Calculated properties

Compound  Space group  System  Theory  Remark  Result
rhombohedral AlCl3  R-3, rhombohedral  freestanding sheet, 4 layers  HSE06+D3  doubtful  hole effective mass (harmonic mean over directions) 1.994 m_0
K2NiF4-type Sr2VO4  -  (100) surface plane, 5.7 Å film  MACE-MPA-0 (machine-learned potential)  -  surface energy σ 0.92 J m⁻²